compound, symmetry, system, functional, remark, result
AlGaN2, "R-3m, no. 166", -, HSE03, -, calculated bandgap energy 3.22 eV
(11-20) CoTe2Zn surface, "R3m, no. 160", 6.2 Å thick film, PBE, doubtful: it includes the strain energy of another functional's geometry, surface energy σ 0.25 J m⁻²
Mg4S2SeTe, "Pm, no. 6", -, PW91, -, me* 0.23 m₀
Ga2InO6Sc, "R3, no. 146", -, PBEsol, -, mean atomic volume 10.9 Å3/atom
MoPt2-type Ni2V, -, at a (100) biaxial strain of -0.5%, r2SCAN, -, density of states within about 0.4 eV of the Fermi energy 0.821 states/eV per atom
ZrNCl, R-3m, "neutral H interstitial, 24-atom cell, from the pure elements", MACE-MPA-0+D3(BJ) (machine-learned potential), -, E_f 1.08 eV
(11-20) Al3GaN3P surface, "P3m1, no. 156", 5.0 Å thick film, revPBE, doubtful: it includes the strain energy of another functional's geometry, surface energy σ 1.11 J m⁻²
AlGaGeO5, "Pc, no. 7", -, MACE-MPA-0 (machine-learned potential), -, formation energy from the elements -2.31 eV per atom